Computed values

With r2SCAN shifted to the HSE06 gap, we obtain for K2CuFe(CN)6 in C2/m, No. 12 a direct absorption onset at α = 1 μm⁻¹ of 3.25 eV, a calculated excess of the optical onset over the energy gap of 0.07 eV, a direct absorption onset at α = 10 μm⁻¹ of 3.32 eV, an optical absorption coefficient for vertical transitions at a wavelength of 589 nm of 0.00 per μm and a η_max of an ideal 0.5 μm thick solar cell (direct transitions only) of 2.1 %.